First-principles data

* Y4HfRh5 [No. 123]: r2SCAN nearest neighbours (Hf–Rh) 2.80 Å, nearest neighbours (Y–Rh) 2.92 Å
* W3NiP4 [No. 6]: r2SCAN nearest neighbours (Ni–P) 2.38 Å, nearest neighbours (W–P) 2.41 Å
* Y6Cu2N [P21/c]: r2SCAN nearest neighbours (Y–N) 2.41 Å, nearest neighbours (Y–Cu) 2.78 Å
* CsK2AgS2 [Pnnm]: r2SCAN+rVV10 nearest neighbours (Ag–S) 2.34 Å, nearest neighbours (K–S) 3.08 Å, nearest neighbours (Cs–S) 3.62 Å
* Zn3V9O16 [No. 5]: r2SCAN+U nearest neighbours (V–O) 1.91 Å, nearest neighbours (Zn–O) 1.95 Å
* Li10Mg4O9 [No. 137]: r2SCAN nearest neighbours (Li–O) 1.90 Å, nearest neighbours (Mg–O) 1.95 Å
* LiBaYBr6 [P-31c]: r2SCAN+rVV10 nearest neighbours (Li–Br) 2.74 Å, nearest neighbours (Y–Br) 2.79 Å, nearest neighbours (Ba–Br) 3.21 Å
* V2Rh [C2/m]: r2SCAN nearest neighbours (V–Rh) 2.47 Å, nearest neighbours (V–V) 2.56 Å
* lead orthophosphate [No. 15]: r2SCAN nearest neighbours (P–O) 1.53 Å, nearest neighbours (Pb–O) 2.37 Å
* Na3ScI4Br2 [C2]: r2SCAN+rVV10 nearest neighbours (Sc–Br) 2.67 Å, nearest neighbours (Sc–I) 2.89 Å, nearest neighbours (Na–Br) 2.92 Å
* AgZnAl [No. 44]: r2SCAN nearest neighbours (Ag–Al) 2.70 Å, nearest neighbours (Ag–Zn) 2.70 Å
* CsGdHgTe3 [No. 63]: r2SCAN+rVV10 nearest neighbours (Hg–Te) 2.79 Å, nearest neighbours (Gd–Te) 3.14 Å, nearest neighbours (Cs–Te) 3.82 Å
* NaCu2AsSe4 [I-42m]: r2SCAN nearest neighbours (As–Se) 2.38 Å, nearest neighbours (Cu–Se) 2.43 Å, nearest neighbours (Na–Se) 2.82 Å
* RbLiAg2Te2 [No. 12]: r2SCAN+rVV10 nearest neighbours (Li–Ag) 2.74 Å, nearest neighbours (Ag–Te) 2.76 Å, nearest neighbours (Li–Te) 2.80 Å, nearest neighbours (Rb–Te) 3.66 Å
* Y2Rh4PtB4 [No. 69]: r2SCAN nearest neighbours (Rh–B) 2.09 Å, nearest neighbours (Pt–B) 2.16 Å, nearest neighbours (Y–B) 2.93 Å
* Y2CoZn [No. 123]: r2SCAN nearest neighbours (Y–Co) 2.95 Å, nearest neighbours (Y–Zn) 3.09 Å
* ordered ScIn1.5Ga1.5 [No. 47]: r2SCAN nearest neighbours (Sc–Ga) 2.97 Å, nearest neighbours (In–Ga) 2.99 Å, nearest neighbours (In–In) 3.02 Å
* Rb2IF7 [No. 15]: r2SCAN nearest neighbours (I–F) 2.02 Å, nearest neighbours (Rb–F) 2.79 Å
* Rb2BaPu3O12 [No. 2]: r2SCAN+U nearest neighbours (Pu–O) 1.80 Å, nearest neighbours (Rb–O) 2.86 Å, nearest neighbours (Ba–O) 2.91 Å
* CaMgAg [No. 62]: r2SCAN nearest neighbours (Mg–Ag) 2.86 Å, nearest neighbours (Ca–Ag) 3.19 Å
* BiCdCl [No. 8]: r2SCAN+rVV10 nearest neighbours (Cd–Cl) 2.59 Å, nearest neighbours (Bi–Cd) 2.80 Å
* Sr2YMg [No. 99]: r2SCAN nearest neighbours (Y–Mg) 3.28 Å, nearest neighbours (Sr–Mg) 3.64 Å, nearest neighbours (Sr–Y) 3.90 Å
* V2NiP3 [No. 12]: r2SCAN nearest neighbours (Ni–P) 2.27 Å, nearest neighbours (V–P) 2.34 Å
* Tl2AgBaBr5 [Cmc21]: r2SCAN+rVV10 nearest neighbours (Ag–Br) 2.65 Å, nearest neighbours (Tl–Br) 3.17 Å, nearest neighbours (Ba–Br) 3.25 Å
* CsTlIBr [No. 160]: r2SCAN+rVV10 nearest neighbours (Tl–Br) 3.38 Å, nearest neighbours (Tl–I) 3.47 Å, nearest neighbours (Cs–Br) 3.57 Å
* Au3Al2 [No. 62]: r2SCAN nearest neighbours (Au–Al) 2.56 Å
* Li4Ni7O14 [No. 2]: r2SCAN+U nearest neighbours (Ni–O) 1.84 Å, nearest neighbours (Li–O) 2.05 Å
* BaLaBiCuO5 [No. 99]: r2SCAN nearest neighbours (Cu–O) 2.01 Å, nearest neighbours (Bi–O) 2.26 Å, nearest neighbours (La–O) 2.48 Å, nearest neighbours (Ba–O) 2.82 Å
* Sr2CaP4 [Fdd2]: r2SCAN+rVV10 nearest neighbours (P–P) 2.23 Å, nearest neighbours (Ca–P) 2.89 Å, nearest neighbours (Sr–P) 3.07 Å
* MgPd8Ga2 [No. 12]: r2SCAN nearest neighbours (Pd–Ga) 2.48 Å, nearest neighbours (Mg–Pd) 2.60 Å
* CoNi2Pt [No. 25]: r2SCAN nearest neighbours (Co–Ni) 2.39 Å, nearest neighbours (Ni–Ni) 2.52 Å, nearest neighbours (Ni–Pt) 2.57 Å
* Zr2Ni3Al9 [No. 15]: r2SCAN nearest neighbours (Ni–Al) 2.40 Å, nearest neighbours (Zr–Al) 2.87 Å